| formula | symmetry | case | method | surface energy [J/m2] |
|---|---|---|---|---|
| ZrRhAs | F-43m, No. 216 | (210)-oriented surface | r²SCAN | 1.92 |
| La2PbTe | P4/mmm, No. 123 | (001)-oriented surface | r2SCAN+rVV10 | 0.70 |
| 2H-CuAlO2 | P63/mmc | (10-10) surface | r2SCAN+U+rVV10 | 1.37 |
| Na2Pb3Br8 | C2/m, No. 12 | (100)-oriented surface | r2SCAN+rVV10 | 0.12 |